formula	symmetry	theory	result
Nd<sub>3</sub>Mn<sub>4</sub>Sn<sub>4</sub>	Immm, #71	r2SCAN meta-GGA	states at the Fermi level per eV per atom of its element (Nd 5d) 0.81; states at the Fermi level per eV per atom of its element (Mn 3d) 0.50; states at the Fermi level per eV per atom of its element (Sn 5s) 0.011; states at the Fermi level per eV per atom of its element (Sn 5p) 0.14
MnAg<sub>4</sub>Au<sub>5</sub>	P4/mmm, #123	r2SCAN meta-GGA	states at the Fermi level per eV per atom of its element (Mn 3d) 0.29; states at the Fermi level per eV per atom of its element (Ag 4d) 0.045; states at the Fermi level per eV per atom of its element (Au 5d) 0.069
Ca<sub>5</sub>Zn<sub>2</sub>Bi	I4/mcm, #140	r2SCAN meta-GGA	states at the Fermi level per eV per atom of its element (Ca 3d) 0.66; states at the Fermi level per eV per atom of its element (Zn 3d) 0.007; states at the Fermi level per eV per atom of its element (Bi 6s) 0.010; states at the Fermi level per eV per atom of its element (Bi 6p) 0.17
LaYAg	Cmcm, #63	r2SCAN meta-GGA	states at the Fermi level per eV per atom of its element (La 5d) 1.22; states at the Fermi level per eV per atom of its element (La 4f) 0.11; states at the Fermi level per eV per atom of its element (Y 4d) 1.02; states at the Fermi level per eV per atom of its element (Ag 4d) 0.062
LaY<sub>2</sub>Bi<sub>3</sub>	Immm, #71	r2SCAN+rVV10	states at the Fermi level per eV per atom of its element (La 5d) 0.13; states at the Fermi level per eV per atom of its element (La 4f) 0.031; states at the Fermi level per eV per atom of its element (Y 4d) 0.12; states at the Fermi level per eV per atom of its element (Bi 6s) 0.00; states at the Fermi level per eV per atom of its element (Bi 6p) 0.079
MnRh<sub>12</sub>Ir<sub>3</sub>	P4/mmm, #123	r2SCAN meta-GGA	states at the Fermi level per eV per atom of its element (Mn 3d) 0.55; states at the Fermi level per eV per atom of its element (Rh 4d) 1.04; states at the Fermi level per eV per atom of its element (Ir 5d) 1.06
Na3Au2Sn4	C2/m	r2SCAN meta-GGA	states at the Fermi level per eV per atom of its element (Au 5d) 0.059; states at the Fermi level per eV per atom of its element (Sn 5s) 0.039; states at the Fermi level per eV per atom of its element (Sn 5p) 0.31
Ba3AuIn3	C2/m	r2SCAN meta-GGA	states at the Fermi level per eV per atom of its element (Ba 5d) 0.54; states at the Fermi level per eV per atom of its element (Au 5d) 0.10; states at the Fermi level per eV per atom of its element (In 5s) 0.031; states at the Fermi level per eV per atom of its element (In 5p) 0.79
Ho3FeB7	Cmcm	r2SCAN meta-GGA	states at the Fermi level per eV per atom of its element (Ho 5d) 0.35; states at the Fermi level per eV per atom of its element (Fe 3d) 0.43; states at the Fermi level per eV per atom of its element (B 2p) 0.070
Y<sub>2</sub>Mg<sub>3</sub>Ni<sub>2</sub>	Cmmm, #65	r2SCAN meta-GGA	states at the Fermi level per eV per atom of its element (Y 4d) 0.84; states at the Fermi level per eV per atom of its element (Ni 3d) 0.51
Ta<sub>4</sub>NiSi	I422, #97	r2SCAN meta-GGA	states at the Fermi level per eV per atom of its element (Ta 5d) 0.48; states at the Fermi level per eV per atom of its element (Ni 3d) 0.45; states at the Fermi level per eV per atom of its element (Si 3p) 0.056
YSc<sub>2</sub>Cu	Cmcm, #63	r2SCAN meta-GGA	states at the Fermi level per eV per atom of its element (Y 4d) 0.62; states at the Fermi level per eV per atom of its element (Sc 3d) 0.75; states at the Fermi level per eV per atom of its element (Cu 3d) 0.053